DFT results

formula  symmetry  functional  bulk modulus K [GPa]
monoclinic WPb2O5  C2/m  r²SCAN+U  35
Heusler InNi2Mg  Fm-3m  PBEsol  123